UCdNAs in #166 by r2SCAN -> density of states within about 0.2 eV of the Fermi level 0.660 states/eV per atom, spin polarisation near the Fermi level 51.87 %, largest spin moment on one atom 1.497 μB
YAgAs in #187 by HSE06 (remark: doubtful: it includes the strain energy of another functional's geometry) -> energy of formation -0.80 eV/atom